Simulation summary

Within r2SCAN+U, MnP2O6 (C2/c) (T/K = 600) is found to have a median speed (heat carriers along the worst direction) of 2.1 km/s and a median lifetime (heat carriers along the worst direction) of 2.6 ps.
Within r2SCAN meta-GGA, Cd3BeS4 (P-43m) (T/K = 300) is found to have a cubic forces at classical thermal displacements percent of harmonic of 21, a four phonon percent of heat carrying phonons scattering of 15 and a tunnelling percent of conductivity of 2.